Computed values

We ran DD-r2SCAN on the Ni(Hf) defect in monoclinic HfO2 (space group P21/c) (overall spin moment 1 μB when the defect charge is +1, 2 μB when it is 0) (remark: the same atoms are lower as another defect; the spin is unsure) and found that its ΔQ (+1/0) is 2.20 amu^½ Å and its maximum ionic displacement between the +1 and 0 charge states is 0.25 Å.